## a-InGaZnO (In:Ga:Zn = 2:3:1), O atom (bonded to 2 In and 1 Ga; 2.46 Å from the defect) at an O vacancy holding one H (charge -1; as H on metal; the missing O was bonded to 3 In and 1 Ga; nearest metals Ga at 2.0 Å, In at 2.3 Å, In at 2.3 Å, In at 2.4 Å and Ga at 2.8 Å)
r2SCAN results
remark: not checked against measurements; a learned potential made the glass; it may ionize in a larger cell; metals trap two of the electrons, and in HSE06 such forms are almost never as stable as charge +1; includes a lasting rearrangement of the glass; without the cell's charged background, about 0.2 eV higher per unit of positive charge; with the core hole its sign may differ
initial-state O 1s core-level shift (CLS) from the mean O binding energy in the defect-free film: -0.45 eV
ΔE$_B$(O 1s, initial state) with respect to the same site in the defect-free cell: -0.31 eV

## amorphous oxide of In and Ga in the atomic ratio 1:2, O atom (bonded to 2 In and 2 Ga; 3.49 Å from the defect) at interstitial H (charge +1; as a hydroxyl; nearest metals Ga at 2.6 Å, Ga at 2.6 Å, Ga at 2.7 Å, Ga at 3.1 Å and In at 3.3 Å)
r2SCAN results
remark: not checked against measurements; a learned potential made the glass; includes a lasting rearrangement of the glass; without the cell's charged background, about 0.2 eV higher per unit of positive charge; with the core hole its sign may differ
initial-state O 1s core-level shift (CLS) from the mean O binding energy in the defect-free film: 0.10 eV
ΔE$_B$(O 1s, initial state) with respect to the same site in the defect-free cell: 0.30 eV

## a-InGaZnO (In:Ga:Zn = 1:4:1), O atom (bonded to 3 Ga; 2.45 Å from the defect) at an O vacancy holding two H (charge +2; as one H on metal and a hydroxyl; the missing O was bonded to 1 In, 1 Ga and 2 Zn; nearest metals Zn at 1.9 Å, Zn at 2.0 Å, Ga at 2.2 Å, In at 2.4 Å and Ga at 3.5 Å)
r2SCAN results
remark: not checked against measurements; a learned potential made the glass; the structure isn't a minimum in HSE06; without the cell's charged background, about 0.2 eV higher per unit of positive charge; with the core hole its sign may differ
initial-state O 1s core-level shift (CLS) from the mean O binding energy in the defect-free film: 0.46 eV
ΔE$_B$(O 1s, initial state) with respect to the same site in the defect-free cell: 0.12 eV

## amorphous oxide of Ga and Zn in the atomic ratio 1:2, O atom (neighbours Zn at 1.90 Å (which has 4 O), Zn at 1.96 Å (4 O), Zn at 2.01 Å (3 O), Zn at 2.06 Å (5 O); 3.57 Å from the defect) at an O vacancy holding one H (charge -1; as H on metal; the missing O was bonded to 1 Ga and 3 Zn; nearest metals Zn at 1.8 Å, Zn at 1.9 Å, Zn at 1.9 Å, Ga at 2.3 Å and Zn at 3.2 Å)
r2SCAN results
remark: not checked against measurements; a learned potential made the glass; metals trap two of the electrons, and in HSE06 such forms are almost never as stable as charge +1; without the cell's charged background, about 0.2 eV higher per unit of positive charge; with the core hole its sign may differ
initial-state O 1s core-level shift (CLS) from the mean O binding energy in the defect-free film: -0.54 eV
ΔE$_B$(O 1s, initial state) with respect to the same site in the defect-free cell: -0.54 eV